Calculated properties

Crystal & Symmetry & Case & Functional & Result & experiment \\
\hline
cubic TlRb$_2$SbO$_3$ & P2$_1$3 & - & DFT (r2SCAN) & formation energy -1.47 eV/atom & - \\
L21 TiFe$_2$Ge & - & compare: mixture & LDA against the same mixture relaxed again & energy in LDA above the mixture of its competing phases -123 meV per atom & - \\
Mg2Ga2Te2S3 & P-3m1 & - & hybrid DFT (HSE06) & calculated least direct gap 2.85 eV & - \\
KSiH3S & P21/c & - & hybrid DFT (HSE06) & formation energy -0.51 eV/atom & - \\
NaLi6V8B18F2 & P3m1 & - & DFT (r2SCAN) & magnetic moment 0.00 μB/atom & - \\
orthorhombic ordered Hf$_{0.5}$Ti$_{0.5}$O$_2$ & P2$_1$2$_1$2 & - & hybrid DFT (HSE06) & calculated band gap 4.34 eV & Hf0.5Ti0.5O2 (orthorhombic, Pbcn): optical gap = 3.42 eV (film, annealed, indirect allowed transition, XPS Hf:Ti 0.38:0.62, optical absorption) \\
triclinic Mg$_7$PbAg$_{16}$Ge$_8$Se$_{32}$ & P1 & - & HSEsol & calculated band gap 1.13 eV & - \\
trigonal strontium silver selenide (Sr$_4$Ag$_7$Se$_8$) & P3m1 & - & DFT (r2SCAN) & volume 25.8 Å³/atom & - \\
BaVO2(PO4) & P21/c & (10-2) surface & DFT (r2SCAN) & ionization potential 6.90 eV & - \\
Zn2Be8PoTe9 & Cm & - & r²SCAN+rVV10 & bulk modulus 58 GPa & - \\
monoclinic Zn$_7$Hg$_7$GdLiSe$_8$S$_8$ & Cm & (201)-oriented surface & r²SCAN+rVV10 & surface energy 0.49 J/m2 & - \\
perovskite WNaO$_3$ & - & - & DFT (r2SCAN) & density 7.27 g/cm³; cohesive energy 5.80 eV/atom; states at Fermi level 0.192 per eV per atom & - \\
Pr12Ni6Tl & Im-3 & - & DFT (r2SCAN) & volume 27.2 Å³/atom & - \\
cubic Li-Ni-Au compound LiNiAu$_6$ & Fm$\bar{3}$m & - & DFT (r2SCAN) & bulk modulus 141 GPa & - \\
orthorhombic hafnium tin oxide (HfSn$_2$O$_6$) & Pmma & - & hybrid DFT (HSE06) & magnetic moment 0.00 μB/atom & - \\
tetragonal calcium manganese silicide (CaMnSi) & P4/nmm & (001)-oriented surface & RPBE & adsorption energy of N by RPBE -0.06 eV & - \\
tetragonal Fe-Cu-Al compound FeCu$_2$Al$_2$ & I4/mmm & (105)-oriented surface & DFT (r2SCAN) & surface energy 1.79 J/m2 & - \\
HfW2B3 & Pnma & (120) surface & DFT (r2SCAN) & surface energy 2.87 J/m2 & - \\
monoclinic strontium platinum zirconium oxide (Sr$_3$PtZr$_2$O$_9$) & P2$_1$/c & - & hybrid DFT (HSE06) & calculated band gap 4.05 eV & - \\
Cr2TiO5 & Cmcm & - & r²SCAN+U & magnetic moment 0.75 μB/atom & - \\
tetragonal ordered InSb$_{0.5}$P$_{0.5}$ & I$\bar{4}$2d & (110)-oriented surface & r²SCAN+rVV10 & surface energy 0.66 J/m2 & - \\
cubic Fe-Ir-Be compound FeIr$_2$Be & Fm$\bar{3}$m & - & DFT (r2SCAN) & volume 12.3 Å³/atom & - \\
orthorhombic strontium zinc oxide (Sr$_2$Zn$_3$O$_5$) & Immm & - & the study of doping limits (r²SCAN, against HSE06's band edges) & n-type doping limit below the conduction-band bottom -0.36 eV; p-type doping limit above the valence-band top 0.38 eV & - \\
Ti2V4C5 & P2/m & - & DFT (r2SCAN) & magnetic moment 0.00 μB/atom & - \\